First-principles data

[harmonic transition-state theory on r2SCAN+rVV10//rev-vdW-DF2] *Co(CO)₄ → *Co(CO)₃ + *CO on CoSi(100) (Co/Si-terminated, Si precoverage 13.7 nm⁻²), surface cell area 1.17 nm² (remark: the same calculation in rev-vdW-DF2 missed its lab check on clean surfaces' barriers; the surface itself rearranges; the saddle has no imaginary mode on a rigid slab; the slab's lower magnetic state isn't used; may be too fast, as any rise to the separated fragments isn't counted): log₁₀ of the forward rate constant kf (s⁻¹) at 200 °C = 9.5, log₁₀ of the forward rate constant kf (s⁻¹) at 300 °C = 10.1, log₁₀ of the forward rate constant kf (s⁻¹) at 400 °C = 10.4
[harmonic transition-state theory on rev-vdW-DF2] the reaction CH3OH* → CH2OH* + H* on Mo(110) precovered with 3.6 PF3 per nm², 1.12 nm² cell (remark: this method missed its lab check on clean surfaces' barriers): log₁₀ of the forward rate constant kf (s⁻¹) at 200 °C = 5.9, log₁₀ of the forward rate constant kf (s⁻¹) at 300 °C = 7.0, log₁₀ of the forward rate constant kf (s⁻¹) at 400 °C = 7.8, log10 of the backward rate constant in site⁻¹ s⁻¹ at 300 °C and unit coverages = 2.4
[harmonic transition-state theory on r2SCAN+rVV10//rev-vdW-DF2] reaction [CH3][N]1[SiH]2[N]([CH3])[C]12[CH3]* → cyclo[C(CH3)(NCH3)N(CH3)SiH]* on Co(0001) (remark: the same calculation in rev-vdW-DF2 missed its lab check on barriers; the path may rise further; it probably has a faster way to split; only an estimate, as no saddle converged; further bonds break past the saddle): log₁₀ of the forward rate constant kf (s⁻¹) at 200 °C = -4.1, log₁₀ of the forward rate constant kf (s⁻¹) at 300 °C = -1.8, log₁₀ of the forward rate constant kf (s⁻¹) at 400 °C = -0.2, lg(k_rev/s⁻¹) at 300 °C = 9.7, log10 of the reactive sticking probability at 300 °C = 0.0
[harmonic transition-state theory on RPBE//rev-vdW-DF2] dissociation of adsorbed SiHI₃ into SiHI₂* and I* on Si-terminated Mo₅Si₃(110) (remark: it probably has a faster way to split; DFT didn't follow the whole path; the reactant is unbound in this method, so this means little): log₁₀ of the forward rate constant kf (s⁻¹) at 200 °C = 9.6, log₁₀ of the forward rate constant kf (s⁻¹) at 300 °C = 10.1, log₁₀ of the forward rate constant kf (s⁻¹) at 400 °C = 10.4
[harmonic transition-state theory on RPBE//rev-vdW-DF2] reaction ScCp3* → Sc(cyclo[CCHCHCHCH])Cp2* + H* on Sc/Si-terminated ScSi(010) (axes c < a < b) (remark: an adsorbate's ring lies on the surface, and has nearly left its metal): log₁₀ of the forward rate constant kf (s⁻¹) at 200 °C = 8.5, log₁₀ of the forward rate constant kf (s⁻¹) at 300 °C = 9.3, log₁₀ of the forward rate constant kf (s⁻¹) at 400 °C = 9.9, log10 of the backward rate constant in site⁻¹ s⁻¹ at 300 °C and unit coverages = 5.2
[harmonic transition-state theory on RPBE//rev-vdW-DF2] reaction Ru(C2H5)Cp(CO)2* → Ru(C2H5)(CO)2* + (Cp)* on Ru(0001) precovered with 10.1 H per nm², surface cell area 1.59 nm² (remark: the barrier may be too high, as the path starts above the reactants' lowest state; the search may have missed a lower arrangement of the layer; DFT didn't follow the whole path; may be too fast, as any rise to the separated fragments isn't counted): log₁₀ of the forward rate constant kf (s⁻¹) at 200 °C = -2.8, log₁₀ of the forward rate constant kf (s⁻¹) at 300 °C = -0.1, log₁₀ of the forward rate constant kf (s⁻¹) at 400 °C = 1.8, log10 γ (reaction probability per gas-phase collision with the surface, no blocking by the layer, 300 °C) = -19.6
[harmonic transition-state theory on r2SCAN+rVV10//rev-vdW-DF2] CHCHCHCHC* dissociation into CHCHC* + C₂H₂* on the silicon-terminated (210) surface of HfSi (b < c < a setting) (remark: the same calculation in rev-vdW-DF2 missed its lab check on barriers; a much lower path may exist): log₁₀ of the forward rate constant kf (s⁻¹) at 200 °C = -4.6, log₁₀ of the forward rate constant kf (s⁻¹) at 300 °C = -1.6, log₁₀ of the forward rate constant kf (s⁻¹) at 400 °C = 0.6, log10 of the backward rate constant in site⁻¹ s⁻¹ at 300 °C and unit coverages = 0.8
[harmonic transition-state theory on optB88-vdW//rev-vdW-DF2] CH₂NH₂* → CHNH₂* + H* on Pt(111) (remark: the same calculation in rev-vdW-DF2 missed its lab check on barriers): log₁₀ of the forward rate constant kf (s⁻¹) at 200 °C = 4.0, log₁₀ of the forward rate constant kf (s⁻¹) at 300 °C = 5.5, log₁₀ of the forward rate constant kf (s⁻¹) at 400 °C = 6.6, log10 of the backward rate constant in site⁻¹ s⁻¹ at 300 °C and unit coverages = 5.7
[harmonic transition-state theory on optB88-vdW//rev-vdW-DF2] Si₂Cl₆* → SiCl₂SiCl₃* + Cl* step on Si-terminated CoSi₂(111) at an acetylacetonate (acac) precoverage of 3.4 nm⁻², 1.49 nm² cell, acac: acetylacetonate (remark: the same calculation in rev-vdW-DF2 missed its lab check on clean surfaces' barriers; the surface itself rearranges; the layer rearranges into a lower form than its reference; the layer has a lower arrangement that the search missed; counts from the reactant's rearranged layer; the top may be too high, as its layer is in a higher form than the reactant's; the barrier may be too low, as DFT didn't follow the whole path; may be too fast, as any rise to the separated fragments isn't counted): log₁₀ of the forward rate constant kf (s⁻¹) at 200 °C = 7.3, log₁₀ of the forward rate constant kf (s⁻¹) at 300 °C = 8.3, log₁₀ of the forward rate constant kf (s⁻¹) at 400 °C = 9.0
[harmonic transition-state theory on RPBE//rev-vdW-DF2] reaction PF* → F* + P* on Ni/Si-terminated NiSi(010) (axes b < a < c): log₁₀ of the forward rate constant kf (s⁻¹) at 200 °C = 4.4, log₁₀ of the forward rate constant kf (s⁻¹) at 300 °C = 5.9, log₁₀ of the forward rate constant kf (s⁻¹) at 400 °C = 6.9, log10 of the backward rate constant in site⁻¹ s⁻¹ at 300 °C and unit coverages = -5.1
[harmonic transition-state theory on rev-vdW-DF2] Al(acac)Cl₂* → AlCl₂* + acac* on the Al-terminated NiAl(100) surface, acac: acetylacetonate (remark: this method missed its lab check on barriers; an adsorbate has partly split; DFT didn't follow the whole path): log₁₀ of the forward rate constant kf (s⁻¹) at 200 °C = 4.3, log₁₀ of the forward rate constant kf (s⁻¹) at 300 °C = 6.0, log₁₀ of the forward rate constant kf (s⁻¹) at 400 °C = 7.1
[harmonic transition-state theory on rev-vdW-DF2] reaction Si(CH3)2(OCH(CH2N(CH3)2)(CH3))* → dmap* + Si(CH3)2* on Ni(111), dmap: 1-dimethylamino-2-propoxide (remark: this method missed its lab check on barriers): log₁₀ of the forward rate constant kf (s⁻¹) at 200 °C = 5.3, log₁₀ of the forward rate constant kf (s⁻¹) at 300 °C = 6.7, log₁₀ of the forward rate constant kf (s⁻¹) at 400 °C = 7.7, log10 of the backward rate constant in site⁻¹ s⁻¹ at 300 °C and unit coverages = 6.7
[harmonic transition-state theory on r2SCAN+rVV10//rev-vdW-DF2] reaction Ir(cod)* → Ir(cyclo[CH₂CH₂CHCHCH₂CHCHCH])* + H* on Ir(100), cod: 1,5-cyclooctadiene (remark: the same calculation in rev-vdW-DF2 missed its lab check on barriers): log₁₀ of the forward rate constant kf (s⁻¹) at 200 °C = 4.2, log₁₀ of the forward rate constant kf (s⁻¹) at 300 °C = 5.7, log₁₀ of the forward rate constant kf (s⁻¹) at 400 °C = 6.8, log10 of the backward rate constant in site⁻¹ s⁻¹ at 300 °C and unit coverages = 2.9
[harmonic transition-state theory on RPBE//rev-vdW-DF2] reaction ZrCpCl3* → Zr(cyclo[CCHCHCHCH])Cl3* + H* on Al-terminated D023-ZrAl3(110) (remark: further bonds break past the saddle): log₁₀ of the forward rate constant kf (s⁻¹) at 200 °C = 3.0, log₁₀ of the forward rate constant kf (s⁻¹) at 300 °C = 4.6, log₁₀ of the forward rate constant kf (s⁻¹) at 400 °C = 5.8, log10 of the backward rate constant in site⁻¹ s⁻¹ at 300 °C and unit coverages = 3.6, log10 of the reactive sticking probability at 300 °C = -13.1
[harmonic transition-state theory on r2SCAN+rVV10//rev-vdW-DF2] *CHCHCHCH → *CHCHCH + *CH on the Al-terminated (10-11) facet of Ni₂Al₃ (remark: the same calculation in rev-vdW-DF2 missed its lab check on barriers): log₁₀ of the forward rate constant kf (s⁻¹) at 200 °C = 4.9, log₁₀ of the forward rate constant kf (s⁻¹) at 300 °C = 6.3, log₁₀ of the forward rate constant kf (s⁻¹) at 400 °C = 7.4, log10 of the backward rate constant in site⁻¹ s⁻¹ at 300 °C and unit coverages = -9.2
[harmonic transition-state theory on RPBE//rev-vdW-DF2] surface reaction SiH₂Cl₂_ad → SiHCl₂_ad + H_ad on Si-terminated NbSi₂(10-12) in the presence of 5.2 coadsorbed I per nm², surface cell area 1.53 nm² (remark: the surface itself rearranges; the layer rearranges into a higher form than its reference, and a lower one may exist; the barrier may be far too high, as the top wasn't joined to the reactant; no saddle, as the path falls straight to the products; the reactant is unbound in this method, so this means little): log₁₀ of the forward rate constant kf (s⁻¹) at 200 °C = 4.1, log₁₀ of the forward rate constant kf (s⁻¹) at 300 °C = 5.3, log₁₀ of the forward rate constant kf (s⁻¹) at 400 °C = 6.2
[harmonic transition-state theory on rev-vdW-DF2] C₂H₅* → C₂H₄* + H* on Al/Ru-terminated RuAl(110) (remark: this method missed its lab check on barriers): log₁₀ of the forward rate constant kf (s⁻¹) at 200 °C = 12.8, log₁₀ of the forward rate constant kf (s⁻¹) at 300 °C = 12.9, log₁₀ of the forward rate constant kf (s⁻¹) at 400 °C = 12.9, log10 of the backward rate constant in site⁻¹ s⁻¹ at 300 °C and unit coverages = 7.9
[harmonic transition-state theory on RPBE//rev-vdW-DF2] reaction Sc(MeCp)3* → Sc(MeCp)2* + (MeCp)* on Al/Sc-terminated Al3Sc(111) precovered with 15.3 Al per nm², surface cell area 2.03 nm² (remark: the surface itself rearranges; the barrier may be too high, as the path starts above the reactants' lowest state; only an estimate, as no saddle converged; may be too fast, as any rise to the separated fragments isn't counted): log₁₀ of the forward rate constant kf (s⁻¹) at 200 °C = -3.0, log₁₀ of the forward rate constant kf (s⁻¹) at 300 °C = -0.2, log₁₀ of the forward rate constant kf (s⁻¹) at 400 °C = 1.8
[harmonic transition-state theory on optB88-vdW//rev-vdW-DF2] the reaction Rh(C2H4)2(acac)* → Rh(C2H4)(acac)* + C2H4* on Rh(211) precovered with 4.5 Si per nm², 1.78 nm² cell, acac: acetylacetonate (remark: the same calculation in rev-vdW-DF2 missed its lab check on clean surfaces' barriers; may be too fast, as any rise to the separated fragments isn't counted): log₁₀ of the forward rate constant kf (s⁻¹) at 200 °C = 4.8, log₁₀ of the forward rate constant kf (s⁻¹) at 300 °C = 6.3, log₁₀ of the forward rate constant kf (s⁻¹) at 400 °C = 7.3, log10 of the reactive sticking probability at 300 °C = 0.0
[harmonic transition-state theory on r2SCAN+rVV10//rev-vdW-DF2] CH₂CHC* → CHCHC* + H* on Si/Ti-terminated Ti₅Si₃(0001) (remark: the same calculation in rev-vdW-DF2 missed its lab check on barriers; run without spin, with rev-vdW-DF2's change with spin added; the program warned about an electronic state): log₁₀ of the forward rate constant kf (s⁻¹) at 200 °C = 5.7, log₁₀ of the forward rate constant kf (s⁻¹) at 300 °C = 7.0, log₁₀ of the forward rate constant kf (s⁻¹) at 400 °C = 7.9, log10 of the backward rate constant in site⁻¹ s⁻¹ at 300 °C and unit coverages = -6.1
[harmonic transition-state theory on RPBE//rev-vdW-DF2] the reaction Ni(CH2CHCH2)2* + H* → Ni(CH2CHCH2)* + CH3CHCH2* on Ni-terminated δ-Ni2Si(100) (axes b < a < c) precovered with 7.6 H per nm², 1.05 nm² cell (remark: the layer rearranges into a higher form than its reference, and a lower one may exist; may be too fast, as any rise to the separated fragments isn't counted): log10 of the site-normalized forward rate constant in s⁻¹ at unit coverages, 200 °C = 4.7, log10 of the site-normalized forward rate constant in s⁻¹ at unit coverages, 300 °C = 6.1, log10 of the site-normalized forward rate constant in s⁻¹ at unit coverages, 400 °C = 7.0
[harmonic transition-state theory on r2SCAN+rVV10//rev-vdW-DF2] the reaction Ti(N(CH3)2)3(Cp)* → Ti(CH3NCH2)(N(CH3)2)2(Cp)* + H* on Si-terminated C54-TiSi2(111) precovered with 8.8 Si per nm², 1.82 nm² cell (remark: the same calculation in rev-vdW-DF2 missed its lab check on clean surfaces' barriers; the barrier may be too high, as the path starts above the reactants' lowest state; the search may have missed a lower arrangement of the layer; may be too fast, as any rise to the separated fragments isn't counted): log₁₀ of the forward rate constant kf (s⁻¹) at 200 °C = 3.4, log₁₀ of the forward rate constant kf (s⁻¹) at 300 °C = 5.3, log₁₀ of the forward rate constant kf (s⁻¹) at 400 °C = 6.6, log10 of the reactive sticking probability at 300 °C = -1.9
[harmonic transition-state theory on rev-vdW-DF2] reaction TaH(NH3)Cp2* → TaHCp2* + NH3* on N-terminated ε-TaN(10-11) (remark: this method missed its lab check on barriers; an adsorbate's ring lies on the surface, and has nearly left its metal; the barrier may be far too high, as the path may not begin at the reactant's lowest pose): log₁₀ of the forward rate constant kf (s⁻¹) at 200 °C = 5.3, log₁₀ of the forward rate constant kf (s⁻¹) at 300 °C = 6.7, log₁₀ of the forward rate constant kf (s⁻¹) at 400 °C = 7.7, log10 of the backward rate constant in site⁻¹ s⁻¹ at 300 °C and unit coverages = -8.0
[harmonic transition-state theory on RPBE//rev-vdW-DF2] CuI* decomposition into Cu* + I* on aluminum-terminated θ-CuAl₂(001) with 6.2 C₂H₅ per nm² already adsorbed, surface cell area 1.46 nm² (remark: the surface itself rearranges; the layer rearranges into a higher form than its reference, and a lower one may exist; the layer has a lower arrangement that the search missed; the barrier may be too high, as the path starts above the reactants' lowest state; the saddle has no imaginary mode on a rigid slab): log₁₀ of the forward rate constant kf (s⁻¹) at 200 °C = 4.7, log₁₀ of the forward rate constant kf (s⁻¹) at 300 °C = 6.0, log₁₀ of the forward rate constant kf (s⁻¹) at 400 °C = 6.9
[harmonic transition-state theory on RPBE//rev-vdW-DF2] reaction AlH3(N(CH3)3)* → AlH2(N(CH3)3)* + H* on Al-terminated Al3Ta(110) precovered with 7.2 Cl per nm², surface cell area 1.4 nm² (remark: the surface itself rearranges; an adsorbed state may be short-lived; the layer has a lower arrangement that the search missed; may include a further rebuilding of the surface; may be too fast, as any rise to the separated fragments isn't counted): log₁₀ of the forward rate constant kf (s⁻¹) at 200 °C = 10.9, log₁₀ of the forward rate constant kf (s⁻¹) at 300 °C = 11.2, log₁₀ of the forward rate constant kf (s⁻¹) at 400 °C = 11.4
[harmonic transition-state theory on r2SCAN+rVV10//rev-vdW-DF2] the reaction MoO2Br2* → MoO2Br* + Br* on Mo/Si-terminated tetragonal MoSi2(110) (remark: the same calculation in rev-vdW-DF2 missed its lab check on barriers; it probably has a faster way to split): log₁₀ of the forward rate constant kf (s⁻¹) at 200 °C = 10.0, log₁₀ of the forward rate constant kf (s⁻¹) at 300 °C = 10.5, log₁₀ of the forward rate constant kf (s⁻¹) at 400 °C = 10.9, log10 of the backward rate constant in site⁻¹ s⁻¹ at 300 °C and unit coverages = 10.8, log10 of the reactive sticking probability at 300 °C = 0.0
[harmonic transition-state theory on RPBE//rev-vdW-DF2] reaction SiH3Cl* → SiH3* + Cl* on Si-terminated IrSi(011) (axes b < a < c) precovered with 4.4 PF3 per nm², surface cell area 1.57 nm² (remark: only an estimate, as no saddle converged; the reactant is unbound in this method, so this means little): log₁₀ of the forward rate constant kf (s⁻¹) at 200 °C = -5.6, log₁₀ of the forward rate constant kf (s⁻¹) at 300 °C = -2.9, log₁₀ of the forward rate constant kf (s⁻¹) at 400 °C = -1.0
[harmonic transition-state theory on RPBE//rev-vdW-DF2] reaction HfCp2NCl* + H* → HfCp2N* + HCl* on Hf/N-terminated HfN(100) (remark: a much lower path may exist; only an estimate, as no saddle converged; a reactant or product has no intact minimum): log10 of the site-normalized forward rate constant in s⁻¹ at unit coverages, 200 °C = -24.4, log10 of the site-normalized forward rate constant in s⁻¹ at unit coverages, 300 °C = -17.7, log10 of the site-normalized forward rate constant in s⁻¹ at unit coverages, 400 °C = -13.1
[harmonic transition-state theory on RPBE//rev-vdW-DF2] IrCl(CO)₃* → IrCl(CO)₂* + CO* step on a mixed Al/Ir-terminated IrAl(110) slab carrying 5.9 co-adsorbed Cl per nm², surface cell area 1.02 nm² (remark: the layer rearranges into a higher form than its reference, and a lower one may exist; an adsorbed state may be short-lived; the surface itself rearranges; may be too fast, as any rise to the separated fragments isn't counted; further bonds break past the saddle; the reactant is unbound in this method, so this means little): log₁₀ of the forward rate constant kf (s⁻¹) at 200 °C = 8.7, log₁₀ of the forward rate constant kf (s⁻¹) at 300 °C = 9.4, log₁₀ of the forward rate constant kf (s⁻¹) at 400 °C = 9.9
[harmonic transition-state theory on r2SCAN+rVV10//rev-vdW-DF2] the reaction SiH3CH3* → CH3* + SiH3* on Si-terminated PtSi(011) (axes b < a < c) precovered with 5.1 F per nm², 1.58 nm² cell (remark: the same calculation in rev-vdW-DF2 missed its lab check on clean surfaces' barriers; it may split as it lands): log₁₀ of the forward rate constant kf (s⁻¹) at 200 °C = -11.8, log₁₀ of the forward rate constant kf (s⁻¹) at 300 °C = -7.6, log₁₀ of the forward rate constant kf (s⁻¹) at 400 °C = -4.7